* monoclinic hafnium(IV) oxide, F interstitial neighboring the H interstitial, spin-polarized, total moment 0 μB at charge state 0 and 1 μB at charge state -1: DD-r2SCAN (remark: one charge is never the lowest (negative U); such values missed their lab check) vertical defect-to-conduction-band transition energy, initial charge -1 1.56 eV
* indium gallium zinc oxide [P2/m], Sn on the Ga site neighboring a missing O atom, with an ordered cation distribution, O site with local environment 1 Ga + 3 In, mean neighbour distance 2.15 Å, net spin moment 0 μB when the charge is +3 and 1 μB when it is +2, in a metastable geometry when it is +2: hybrid DFT (HSE06) (remark: one charge is never the lowest (negative U); the pair isn't bound at some charges; such energies were too low in their lab check) vertical defect-to-conduction-band transition energy, initial charge +2 2.91 eV, Eem for hole capture at q = +2 (vertical, if radiative) 0.11 eV
* beta-trisilicon tetranitride [P6_3/m], Ir interstitial, spin-polarized, total moment 0 μB at charge state -1 and 1 μB at charge state -2: hybrid DFT (HSE06) (remark: one charge is never the lowest (negative U); such energies were too low in their lab check) vertical defect-to-conduction-band transition energy, initial charge -2 2.32 eV, Eem for hole capture at q = -2 (vertical, if radiative) 3.45 eV
* monoclinic zirconium(IV) oxide [P2_1/c], Re on the Zr site, spin-polarized, total moment 3 μB at charge state 0 and 2 μB at charge state -1: HISS (remark: such values missed their lab check) vertical defect-to-conduction-band transition energy, initial charge -1 1.80 eV
* α-gallium mononitride, N interstitial, spin-polarized, total moment 1 μB at charge state 0 and 0 μB at charge state -1: hybrid DFT (HSE06) (remark: such energies were too low in their lab check) vertical defect-to-conduction-band transition energy, initial charge -1 1.34 eV, Eem for hole capture at q = -1 (vertical, if radiative) 1.87 eV
* 4H-carborundum, F on the C site, cubic-like C lattice site (k), N↑ − N↓ = 1 at charge 0 and 0 at charge -1 (moments in μB), local-minimum but not lowest-energy structure at charge -1: DD-r2SCAN (remark: such values missed their lab check) vertical defect-to-conduction-band transition energy, initial charge -1 0.76 eV, Eem for hole capture at q = -1 (vertical, if radiative) 2.74 eV
* alpha-quartz silicon(IV) oxide, Pd on the Si site, spin-polarized, total moment 0 μB at charge state -2 and 1 μB at charge state -3: DFT (r2SCAN) (remark: a lower electronic state was found; an unsure charge correction; one charge would lose its carrier to a band; a lower state was found; such energies were too low in their lab check) vertical defect-to-conduction-band transition energy, initial charge -3 2.45 eV, Eem for hole capture at q = -3 (vertical, if radiative) 4.15 eV
* c-elemental silicon, Ge interstitial, total magnetic moment 1 μB for q = +1 and 0 μB for q = 0, metastable configuration at q = 0: DFT (r2SCAN) (remark: one charge is never the lowest (negative U); such energies were too low in their lab check) vertical defect-to-conduction-band transition energy, initial charge 0 0.62 eV, Eem for hole capture at q = 0 (vertical, if radiative) 0.15 eV
* α-aluminum(III) oxide, H interstitial, spin-polarized, total moment 0 μB at charge state +1 and 1 μB at charge state 0: DFT (r2SCAN) (remark: one charge is never the lowest (negative U); such energies were too low in their lab check) vertical defect-to-conduction-band transition energy, initial charge 0 5.95 eV, Eem for hole capture at q = 0 (vertical, if radiative) 1.20 eV